* tetragonal (P42/nmc) Hf0.5Zr0.5O2 with Si on 18.8% of the cation sites, stress-free, one quasi-random Hf13Zr13Si6O64 cell: HSE06 on r2SCAN+rVV10 geometries (remark: not checked against measurements; the tetragonal cell is distorted, and is tetragonal only on average) calculated band gap E$_g$ (counting any defect levels) 5.5 eV
* polar orthorhombic ZrO$_2$ (space group 29) with a cation-site Ce fraction of 6.25%, film orientation (111), biaxial strain -2%, one Zr$_{30}$Ce$_2$O$_{64}$ SQS, switching path: uniform, polar ↔ spacer layer swap: HSE06 on r2SCAN+rVV10 geometries calculated band gap E$_g$ (at the transition state) 4.2 eV
* scandium-doped wurtzite GaN (33.3% of cation sites), zero external stress, random alloy modelled by one Ga$_{32}$Sc$_{16}$N$_{48}$ SQS: HSE06 on r2SCAN+rVV10 geometries (remark: this method missed its lab check) calculated band gap E$_g$ (counting any defect levels) 3.7 eV
* t-ZrO$_2$:Cd (P42/nmc) with 6.25% Cd on the cation sublattice and 3.12% charge-compensating V_O on the O sublattice, zero external stress, random alloy modelled by one Zr$_{30}$Cd$_2$O$_{62}$ SQS: DFT (LDA) (remark: not checked against measurements) calculated band gap E$_g$ (counting any defect levels) 3.5 eV
* 90° (101) domain wall with head-to-tail polarization in ferroelectric Pca2_1 Zr$_{0.75}$Hf$_{0.25}$O$_2$, a twin that exchanges a and c, by the operation (c,-b,a), cations ordered with one Hf in each 12-atom cell: r2SCAN+rVV10 (remark: not checked against measurements) calculated band gap E$_g$ (of a single domain, on the supercell's k-mesh) 4.5 eV, calculated band gap E$_g$ (with the walls, on the supercell's k-mesh) 4.1 eV, valence band maximum referenced to the monodomain VBM 0.28 eV, CBM shift with respect to the single domain -0.10 eV, size of the potential step across the wall 0.16 eV
* cubic rocksalt (B1) Al$_{0.67}$Sc$_{0.33}$N with 2.08% lutetium substitution on the cation sublattice, zero external stress, random alloy modelled by one Al$_{31}$Sc$_{16}$LuN$_{48}$ SQS: DFT (r2SCAN) (remark: the same calculation in HSE06 missed its lab check) calculated band gap E$_g$ (counting any defect levels) 1.5 eV
* TiO$_2$/GeO$_2$ superlattice (rutile phase, (110) stacking), 2 and 1 cation planes in turn, stress-free, space group Cmmm: DFT-PBEsol (remark: not checked against measurements) calculated band gap E$_g$ 1.6 eV
* lutetium-doped wurtzite GaN (8.33% of cation sites), (0001) film, -1% biaxial strain, one Ga$_{44}$Lu$_4$N$_{48}$ SQS: DFT (LDA) (remark: the same calculation in HSE06 missed its lab check) calculated band gap E$_g$ (counting any defect levels) 2.2 eV
* Al-substituted polar orthorhombic HfO$_2$ with Al on 6.25% of cation sites and 1.56% of the O sites vacant to compensate it, (001) epitaxial film, biaxial strain of -3%, alloy modelled by one Hf$_{30}$Al$_2$O$_{63}$ SQS, spatially uniform switching via a tetragonal structure: HSE06 on r2SCAN+rVV10 geometries calculated band gap E$_g$ (at the transition state) 5.7 eV
* layered hexagonal (held flat) AlN with Ca on 25% of the cation sites and Hf on 25% of the cation sites, stress-free, one quasi-random Al24Ca12Hf12N48 cell: r2SCAN+rVV10 (remark: the same calculation in HSE06 missed its lab check) calculated band gap E$_g$ (counting any defect levels) 1.3 eV
* Gd/F co-substituted polar orthorhombic HfO$_2$, Gd at 3.12% of the cation sublattice and F at 1.56% of the anion sublattice, at zero stress, one Hf$_{31}$GdO$_{63}$F SQS realization, spatially uniform switching, roles of polar and spacer layers exchanged: HSE06 on r2SCAN+rVV10 geometries (remark: another path to the same state is lower; 4f levels left out) calculated band gap E$_g$ (at the transition state) 6.7 eV
* lutetium-doped wurtzite AlN (8.33% of cation sites), (0001) film, biaxial strain ε = +3%, one Al$_{44}$Lu$_4$N$_{48}$ quasirandom cell, lowest-lying unconstrained +P to −P path found, 48 f.u.: HSE06 on r2SCAN+rVV10 geometries calculated band gap E$_g$ (at the transition state) 4.3 eV
* polar orthorhombic Hf$_{0.5}$Zr$_{0.5}$O$_2$ (space group 29) with a cation-site Ce fraction of 6.25%, (111) film, +3% biaxial strain, one Hf$_{15}$Zr$_{15}$Ce$_2$O$_{64}$ SQS: DFT-PBEsol (remark: not checked against measurements) calculated band gap E$_g$ (counting any defect levels) 2.0 eV
* zirconium-alloyed rutile TiO$_2$ containing 1 Zr in place of Ti per 8 formula units, (110) film coherently strained to IrO$_2$, space group P1: HSE06 on r2SCAN+rVV10 geometries (remark: not checked against measurements; for one orientation of the dopants) calculated band gap E$_g$ 3.6 eV
* rutile TiO2 with 2 Y for Ti and 1 O vacancy in 8 formula units, lowest arrangement found, (001) film at -2% biaxial strain, space group Imm2: DFT-PBEsol (remark: not checked against measurements) calculated band gap E$_g$ 2.6 eV
* 180° domain boundary on (11$\bar{2}$0) in wurtzite ZnS, (11-20) armchair IDB, ε$_{xx}$ = ε$_{yy}$ = -4% with z ∥ c: r2SCAN+rVV10 (remark: not checked against measurements; small changes of the gap are unreliable) calculated band gap E$_g$ (of a single domain, on the supercell's k-mesh) 2.7 eV, calculated band gap E$_g$ (with the walls, on the supercell's k-mesh) 2.8 eV, valence band maximum referenced to the monodomain VBM 0.01 eV, CBM shift with respect to the single domain 0.09 eV
* t-Hf$_{0.5}$Zr$_{0.5}$O$_2$:Er (P42/nmc) with 6.25% Er on the cation sublattice and 1.56% charge-compensating V_O on the O sublattice, zero external stress, random alloy modelled by one Hf$_{15}$Zr$_{15}$Er$_2$O$_{63}$ SQS: hybrid DFT (HSE06) (remark: not checked against measurements; 4f levels left out) calculated band gap E$_g$ (counting any defect levels) 5.8 eV
* Ca-substituted polar orthorhombic ZrO$_2$ with Ca on 3.12% of cation sites and 1.56% of the O sites vacant to compensate it, zero external stress, random alloy modelled by one Zr$_{31}$CaO$_{63}$ SQS: HSE06 on r2SCAN+rVV10 geometries (remark: not checked against measurements) calculated band gap E$_g$ (counting any defect levels) 5.0 eV
* polar orthorhombic (Pca21) ZrO2 with Al on 6.25% of the cation sites, Ga on 6.25% of the cation sites and compensating vacancies on 3.12% of the O sites, stress-free, one quasi-random Zr28Al2Ga2O62 cell: DFT (r2SCAN) (remark: not checked against measurements; the polar phase is strongly distorted) calculated band gap E$_g$ (counting any defect levels) 4.3 eV
* perovskite GdScO3, (001) film at +1% biaxial strain, space group P21/m: DD-PBE0 on r2SCAN+rVV10 geometries (remark: not checked against measurements; 4f levels left out) calculated band gap E$_g$ 6.6 eV
* polar orthorhombic (Pca21) ZrO2 with Mg on 3.12% of the cation sites and compensating vacancies on 1.56% of the O sites, (111) film at 0% biaxial strain, one quasi-random Zr31MgO63 cell: HSE06 on r2SCAN+rVV10 geometries (remark: not checked against measurements) calculated band gap E$_g$ (counting any defect levels) 5.1 eV
* untwisted (0°) InSe bilayer with AbbA BccB interlayer registry, stacking listed bottom to top, anions in uppercase: HSE06 on r2SCAN+rVV10 geometries (remark: not checked against measurements) calculated band gap E$_g$ 1.9 eV
* dysprosium-doped wurtzite GaN (16.7% of cation sites), fully relaxed, one Ga$_{40}$Dy$_8$N$_{48}$ SQS, uniform switching through the layered hexagonal (P6_3/mmc) structure: HSE06 on r2SCAN+rVV10 geometries (remark: 4f levels left out) calculated band gap E$_g$ (at the transition state) 2.3 eV
* ZrO$_2$ in the tetragonal P42/nmc structure with Ta replacing 6.25% of the cations and N replacing 3.12% of the anions, zero external stress, random alloy modelled by one Zr$_{30}$Ta$_2$O$_{62}$N$_2$ SQS: hybrid DFT (HSE06) (remark: not checked against measurements) calculated band gap E$_g$ (counting any defect levels) 5.2 eV
* ZrO$_2$ in the tetragonal P42/nmc structure with Ga replacing 12.5% of the cations and F replacing 6.25% of the anions, zero external stress, random alloy modelled by one Zr$_{28}$Ga$_4$O$_{60}$F$_4$ SQS: DFT (LDA) (remark: not checked against measurements) calculated band gap E$_g$ (counting any defect levels) 4.0 eV
* 180° domain boundary on (10$\bar{1}$0) in wurtzite GaN, zigzag 180° wall with IDB* atomic structure, -4% biaxial strain ⊥ P$_s$: HSE06 on r2SCAN+rVV10 geometries (remark: not checked against measurements; small changes of the gap are unreliable) calculated band gap E$_g$ (of a single domain, on the supercell's k-mesh) 3.3 eV, calculated band gap E$_g$ (with the walls, on the supercell's k-mesh) 3.4 eV, valence band maximum referenced to the monodomain VBM -0.03 eV, CBM shift with respect to the single domain 0.08 eV
* Ce-doped tetragonal HfO$_2$ (P42/nmc) with 6.25% of the cation sites substituted, zero external stress, random alloy modelled by one Hf$_{30}$Ce$_2$O$_{64}$ SQS: HSE06 on r2SCAN+rVV10 geometries (remark: not checked against measurements) calculated band gap E$_g$ (counting any defect levels) 4.3 eV
* Mg-Ti co-doped wurtzite GaN with 8.33% Mg and 8.33% Ti on the cation sites, (0001) film, -2% biaxial strain, one Ga$_{40}$Mg$_4$Ti$_4$N$_{48}$ SQS: HSE06 on r2SCAN+rVV10 geometries (remark: this method missed its lab check) calculated band gap E$_g$ (counting any defect levels) 2.9 eV
* polar orthorhombic (Pca21) ZrO2 with Bi on 12.5% of the cation sites and compensating vacancies on 3.12% of the O sites, stress-free, one quasi-random Zr28Bi4O62 cell: HSE06 on r2SCAN+rVV10 geometries (remark: not checked against measurements) calculated band gap E$_g$ (counting any defect levels) 3.6 eV
* zinc blende GaN with Sr on 25% of the cation sites and Sn on 25% of the cation sites, stress-free, one quasi-random Ga24Sr12Sn12N48 cell: DFT (r2SCAN) (remark: the same calculation in HSE06 missed its lab check; a structure has almost no gap, so the k-mesh may be too coarse) calculated band gap E$_g$ (counting any defect levels) 0.1 eV
* scandium-doped wurtzite AlN (27.1% of cation sites), (0001) film, biaxial strain ε = 0%, one Al$_{35}$Sc$_{13}$N$_{48}$ quasirandom cell, lowest-lying unconstrained +P to −P path found, 48 f.u.: HSE06 on r2SCAN+rVV10 geometries calculated band gap E$_g$ (at the transition state) 4.1 eV
* polar orthorhombic (Pca21) Hf0.5Zr0.5O2 with Gd on 6.25% of the cation sites, Sc on 6.25% of the cation sites and compensating vacancies on 3.12% of the O sites, stress-free, one quasi-random Hf14Zr14Gd2Sc2O62 cell: HSE06 on r2SCAN+rVV10 geometries (remark: not checked against measurements; the polar phase is strongly distorted; 4f levels left out) calculated band gap E$_g$ (counting any defect levels) 5.5 eV